Compound, Space group, Case, Functional, Remark, Result
P-site vacancy close to the HfO2/InP(001) interface (In-terminated substrate), -, "4.9 Å into the InP from interface 2, the lower cation-terminated (001) face of InP against HfO2, at a site bonded to 4 In", HSE06, one site in one model; one charge is only metastable; this method missed its lab check, "vertical charge transition level above the InP VBM (charge -1 → -2) 1.89 eV; E(q = -2, geometry of q = -1) − E(q = -2, relaxed geometry) 0.23 eV; vertical charge transition level above the InP VBM (charge -2 → -1) 1.44 eV; E(q = -1, geometry of q = -2) − E(q = -1, relaxed geometry) 0.22 eV; ΔQ (-1/-2) 4.0 amu^½ Å"
Ir_i in amorphous Na2Si2O5, -, "charge +2, mean over cells' lowest sites", r2SCAN, this method missed its lab check; a learned potential made the glass, "d_min(Ir–X), X = any neighbouring atom 1.98 Å"
amorphous In-Zn oxide (In:Zn = 1:1), -, "O atom (neighbours Zn at 2.00 Å (which has 4 O), In at 2.05 Å (3 O), In at 2.18 Å (6 O), In at 2.26 Å (6 O); 3.74 Å from the defect) at an O vacancy holding one H (charge 0; as H on metal; the missing O was bonded to 2 In and 1 Zn; nearest metals Zn at 1.9 Å, In at 2.1 Å, In at 2.9 Å, In at 3.2 Å and In at 3.4 Å)", LAK on r2SCAN geometries, not checked against measurements; a learned potential made the glass; it may ionize in a larger cell; this form is never the stable one in HSE06, isotropic hyperfine interaction constant of the ¹⁷O nucleus -38.5 MHz; smallest-magnitude principal value of the ¹⁷O hyperfine tensor -29.8 MHz; principal ¹⁷O hyperfine coupling constant of intermediate magnitude -30.2 MHz; ¹⁷O hyperfine tensor eigenvalue of greatest magnitude -55.6 MHz
solid Ti(C15H39N4Si3)(NHtBu) (C15H39N4Si3 has SMILES C[Si](C)(C)[N-]CCN(CC[N-][Si](C)(C)C)CC[N-][Si](C)(C)C), -, "molecular crystal, space group Cc, 2 formula units per primitive cell, hypothetical packing copied from the Zr analogue, an ordered model of a disordered crystal", rev-vdW-DF2, -, mean bond length ⟨d(Ti–N)⟩ 2.078 Å; nearest H–H distance between neighbouring molecules 2.08 Å; closest intermolecular C···H contact 2.79 Å; nearest C–C distance between neighbouring molecules 3.56 Å
Ga-Zn-O in the amorphous phase (Ga:Zn at. ratio 1:5), -, "Zn atom (neighbours O at 1.86 and 1.92 Å; H at 1.67 and 2.10 Å; nearest metal Zn at 2.82 Å; 1.59 Å from the defect) at an O vacancy holding two H (charge 0; as two H on metals; the missing O was bonded to 1 Ga and 3 Zn; nearest metals Zn at 1.6 Å, Ga at 2.0 Å, Zn at 2.2 Å, Zn at 2.3 Å and Ga at 3.3 Å)", HSE06 on r2SCAN geometries, such values missed their lab check; a learned potential made the glass, C_Q (e²qQ/h) of ⁶⁷Zn 46.2 MHz; quadrupolar asymmetry 0.54
a-InGaZnO (In:Ga:Zn = 1:3:6), -, "O atom (bonded to 4 Zn; 2.71 Å from the defect) at an O vacancy holding two H (charge +2; as one H on metal and a hydroxyl; the missing O was bonded to 3 In and 1 Zn; nearest metals In at 2.2 Å, In at 2.4 Å, Zn at 2.5 Å, In at 3.1 Å and In at 3.2 Å)", r2SCAN, "not checked against measurements; a learned potential made the glass; without the cell's charged background, about 0.2 eV higher per unit of positive charge; with the core hole its sign may differ", "O 1s binding energy shift in the initial-state approximation, relative to the O mean in the pristine film 0.28 eV; initial-state chemical shift of the O 1s XPS binding energy from the same atom's defect-free value 0.57 eV"
In-Ga-O in the amorphous phase (In:Ga at. ratio 1:2), -, "Ga atom (bonded to 4 O at 1.80 to 1.93 Å), defect-free, quenched sample 8", r2SCAN, such values missed their lab check; a learned potential made the glass, ⁷¹Ga NMR quadrupolar coupling parameter C_Q 22.6 MHz; quadrupolar asymmetry 0.53
HfO2, Pca21, "C on O's site, on the O site with 4 Hf neighbours at a mean 2.18 Å, net spin 0 μB at charge +6 and 1 μB at charge +5, in a metastable form at charge +6", DD-r2SCAN, it has rearranged away from the named sites; one charge is never the lowest (negative U); an unsure charge correction; a lower structure may be missing; such values missed their lab check, vertical emission energy for recombination of a conduction band electron with the defect in charge state +6 2.51 eV; optical ionization energy (vertical) for hole detrapping from charge +6 4.37 eV
zirconium silicate, I41/amd, "lanthanum–phosphorus complex (La_Zr–P_Si), charge 0, atom: O with 1 P at 1.55 Å and 2 Zr at 2.22 to 2.31 Å, 1.5 Å from the defect", r2SCAN, -, ground-state partial charge on oxygen from Bader analysis -1.49 e; O Bader charge variation ΔQ with respect to the perfect lattice -0.01 e
"(Zn, Sn)-codoped AlN in the rocksalt structure (12.5% and 12.5% of cation sites, respectively)", -, "stress-free, one quasi-random Al36Zn6Sn6N48 cell", LDA, not checked against measurements, lattice constant a 4.129 Å
hydroxylated hexagonal La2O3(0001) surface with 10.0 OH/nm², -, "reaction O-H* + O-Zr(NEtMe)3* → (O)2Zr(NEtMe)2* + HNEtMe (later ligand exchange; following O-H* + Zr(NEtMe)4 → O-Zr(NEtMe)3* + HNEtMe; the grafted Zr is bonded to one O and one OH of the surface), 1.20 nm² cell", r2SCAN+rVV10, -, "zero-point correction to the activation barrier -0.11 eV; zero-point correction to ΔE_rxn, to the separated products 0.04 eV"
α-cristobalite SiO2(101) with 4.9 single silanols per nm², -, "band of the bend of OH bonded to Si (mixed with the Si-O stretch of OH bonded to Si; one mode per cell) at the reacting site after the step O-MoCl4* + N2H4 → O-MoCl3(NHNH2)* + HCl (earlier: MoCl5 binds at O-H and loses Cl as HCl), 1.6 nm² cell", r2SCAN+rVV10, the product may have lower forms, weight of the assigned motion in the band 67 %
C, Fd-3m, "Re on C's site, net spin 1 μB at charge 0 and 0 μB at charge -1", r2SCAN, such values missed their lab check, PL band width W(0 K) for electron capture by the 0 state 0.13 eV; luminescence band width at 0 K for capture of a hole by the defect with charge -1 0.12 eV
zirconium carbide, Fm-3m, "vacancy-mediated antimony diffusion, on C's site, paired with a vacancy of C", r2SCAN, not checked against measurements, solute–vacancy binding energy (positive = attractive) 0.22 eV
amorphous In-Ga-Zn oxide (In:Ga:Zn = 4:2:3), -, "O atom (bonded to 2 In, 1 Ga and 1 Zn; 3.98 Å from the defect) at an O vacancy (charge 0; the missing O was bonded to 2 In and 1 Zn; nearest metals In at 1.8 Å, Zn at 2.0 Å, In at 2.1 Å, In at 3.5 Å and Ga at 3.5 Å)", HSE06 on r2SCAN geometries, "such values missed their lab check; a learned potential made the glass; the sign means little, as η is near 1", ¹⁷O quadrupolar coupling constant C_Q -1.96 MHz
*CH3CH → *CH3C + *H on the Hf/N-terminated HfN(100) facet, -, -, harmonic transition-state theory on r2SCAN+rVV10//rev-vdW-DF2, the same calculation in rev-vdW-DF2 missed its lab check on barriers, "log10 of the forward rate constant in s⁻¹ at 200 °C -2.5; log10 of the forward rate constant in s⁻¹ at 300 °C 0.1; log10 of the forward rate constant in s⁻¹ at 400 °C 2.0; 300 °C reverse rate constant per site at unit coverages, log10(k/s⁻¹) 3.8"
a-InGaZnO (In:Ga:Zn = 3:2:1), -, "Zn atom (bonded to 4 O; 2.88 Å from the defect) at an O vacancy holding one H (charge -1; as H on metal; the missing O was bonded to 2 In, 1 Ga and 1 Zn; nearest metals Ga at 1.6 Å, In at 2.1 Å, In at 2.2 Å, Zn at 2.9 Å and Zn at 3.0 Å)", r2SCAN, "such values missed their lab check; a learned potential made the glass; it may ionize in a larger cell; metals trap two of the electrons, and in HSE06 such forms are almost never as stable as charge +1", C_Q (e²qQ/h) of ⁶⁷Zn -15.2 MHz; quadrupolar asymmetry 0.60
the reaction W(C2H5)F* → WF* + C2H5* on W(110), -, -, RPBE//rev-vdW-DF2, -, Ea from the adsorbed reactant 0.80 eV
"bare cubic TaN(100), distorted", -, "surface Ta atom (bonded to 5 N, and to N of the adsorbate; 0.4 Å below the adsorbate-free surface's top heavy atom; one of 2 alike) beside intact adsorbed W(NtBu)2(NMe2)2, coverage 0.65 per nm²", r2SCAN+rVV10, "the thin slab distorts; the surface is metastable, as it has a lower form; at best metastable, as a reacted form is lower; a bond of the surface opens", d_min(Ta–N) 2.26 Å; maximum bond distance r_max(Ta–N) 2.47 Å; Ta–N(ads) bond length 2.21 Å
bare rutile TiO2(110), -, "ordered monolayer of the phosphonic acid C11H25O4P (R-PO(OH)2 → RPO3H* + H*, R = 11-hydroxyundecyl, H* on a surface anion), 5.23 molecules per nm², 2 per cell", optB88-vdW on rev-vdW-DF2 geometries, "this kind of calculation missed its lab check; sensitive to the slab's thickness; such changes were mostly too negative; not every molecule is bonded to the surface; protons moved, so the layer isn't quite the equation's product", "work function shift ΔΦ on coating (vacuum-level step, excluding band bending) -0.23 eV"
non-crystalline WO3, -, "reaction W-O + H2 → W-H + H-O of one molecule with one W-O bond, at one 1.69 Å bond picked as typical, with the attacked W bonded to 5 O, and the leaving O to 1 W", PBE0-D3(BJ) on r2SCAN+rVV10 geometries, "the same calculation in r2SCAN+rVV10 missed its lab check on reaction energies; a learned potential made the glass; its cells are open ones, with large voids; the search is unsure in glasses with a metal; reducing the cations instead may be far more favourable; the attacked bond doesn't fully break", product-state energy with the free molecule plus empty glass as the zero of energy (negative = more stable) 0.95 eV
Al(111) (clean surface), -, "surface Al atom (bonded to 7 Al, and to C of the adsorbate; 0.3 Å above the adsorbate-free surface's top heavy atom) beside the adsorbed product of the step CoCp2 → Co(C5H5)* + C5H5*, coverage 0.91 per nm²", r2SCAN ΔSCF on r2SCAN+rVV10 geometries, "its lab check passed, but had no case like this; the product may have lower forms", BE(Al 2p3/2) relative to the Fermi edge with single-line experimental calibration 72.99 eV; Al 2p3/2 binding energy shift relative to the substrate peak 0.34 eV; initial-state Al 2p3/2 chemical shift referenced to the substrate signal 0.37 eV; Al 2p3/2 final-state shift vs. the substrate line -0.03 eV
gas-phase oxidative addition Ru(tmm)(CO)2 + H2S → RuH(tmm)(SH)(CO)2, -, tmm: trimethylenemethane, ωB97X-D3(BJ), -, Hirshfeld atomic charge on ruthenium in reactant 1 0.34 e; second reactant's reacting S–H bond length 1.34 Å; Mayer bond order in reactant 2 of the S–H bond involved in the reaction 0.99; Hirshfeld charge on S in the second reactant -0.13 e
"N2 on mono-Cl-terminated Ge(100)-(2×1), both dimer atoms carrying one Cl each", -, "coverage 0.78 per nm², intact", r2SCAN+rVV10, -, shortest non-bonded adsorbate N to surface Cl distance 3.51 Å; largest Δr(N–N) upon adsorption 0.001 Å